Computed values

formula & theory & remark & segregation energy from the same defect in bulk Al3Sc (negative if bound) [eV] \\
\hline
diffusion of the pair of substitutional Cl and a vacancy on Al sites along the Σ5 (310)[001] symmetric tilt grain boundary in L12 Al3Sc & DFT-PBEsol & not checked against measurements & -2.31 \\